Crystal	Symmetry	System	Functional	Remark	Result
Mo	Im-3m, No. 229	free-standing [100] NW (diameter 1.95 nm), 60 atoms per repeat	PBEsol on rescaled r²SCAN geometries	not checked against measurements	excess energy over the bulk crystal (0 K) 0.669 eV/atom; excess energy per nominal surface area (0 K) 3.39 J/m²
Si2Ta	P6222, No. 180	free-standing [10-10] NW (diameter 0.82 nm), 30 atoms per repeat, as Ta10Si20	r²SCAN	not checked against measurements	excess energy over the bulk crystal (0 K) 0.954 eV/atom; excess energy per nominal surface area (0 K) 2.16 J/m²
Pt2Si	I4/mmm, No. 139	free-standing [110] NW (diameter 0.46 nm), 6 atoms per repeat, as Pt4Si2	PBEsol on rescaled r²SCAN geometries	not checked against measurements; partly reconstructed from the ideal cut	excess energy over the bulk crystal (0 K) 1.492 eV/atom; excess energy per nominal surface area (0 K) 1.79 J/m²
Ti	P63/mmc, No. 194	free-standing [2-1-10] NW (diameter 0.47 nm), 3 atoms per repeat	r²SCAN	not checked against measurements; magnetic here, unlike the bulk, perhaps spuriously	excess energy over the bulk crystal (0 K) 2.045 eV/atom; excess energy per nominal surface area (0 K) 2.25 J/m²
Al2Au	Fm-3m, No. 225	unsupported 2.34-nm-thick nanosheet with (110) faces, made, 11 atomic layers	PBEsol on rescaled r²SCAN geometries	not checked against measurements	excess energy over the bulk crystal (0 K) 0.129 eV/atom; excess energy per nominal surface area (0 K) 1.34 J/m²
Ni	Fm-3m, No. 225	unsupported 1.8-nm-thick nanosheet with (111) faces, made, 9 atomic layers	RPBE on rescaled PBEsol geometries	not checked against measurements	excess energy over the bulk crystal (0 K) 0.127 eV/atom; excess energy per nominal surface area (0 K) 1.68 J/m²
Al3Cu2	P-3m1, No. 164	unsupported 1-nm-thick nanosheet with (0001) faces, made, 10 atomic layers, both faces Al-terminated and cut 0.95 Å above the next Cu layer	r²SCAN	not checked against measurements	excess energy over the bulk crystal (0 K) 0.252 eV/atom; excess energy per nominal surface area (0 K) 1.39 J/m²
Al3Zr	I4/mmm	free-standing 1.22 nm thick (101) film, D023 structure, 25 atomic layers, both faces Al-terminated and cut 0.49 Å above the next Al layer	RPBE on rescaled r²SCAN geometries	not checked against measurements	excess energy over the bulk crystal (0 K, surplus atoms referred to Al metal) 0.298 eV/atom; excess energy per nominal surface area (0 K, surplus atoms referred to Al metal) 1.65 J/m²